Calculated properties

* Ag_Pt in free-standing monolayer 1T-PtS2: dielectric-dependent range-separated hybrid r2SCAN (remark: such values missed their lab check) (+/0) donor level above the valence band 0.64 eV, (+/0) donor level below the conduction band 2.52 eV, CTL (+1/0) w.r.t. vacuum -6.63 eV, (0/-) acceptor level above the valence band 1.90 eV, (0/-) acceptor level below the conduction band 1.26 eV, CTL (0/-1) w.r.t. vacuum -5.36 eV